First-principles data

crystal; space group; theory; result
Tl2CaO4; Cmcm; r²SCAN with spin–orbit coupling; r2SCAN-calculated gap including spin-orbit effects 0.36 eV
Sr2Pd2Ga3; C2/m; r²SCAN; ΔEf -0.7 eV atom⁻¹
Ni6Au2NS; R-3m; r²SCAN; N(EF) with SOC 0.73 per eV per atom
SrCa2MnBr8; P2/m; r²SCAN+U+rVV10; computed electronic band gap 4.5 eV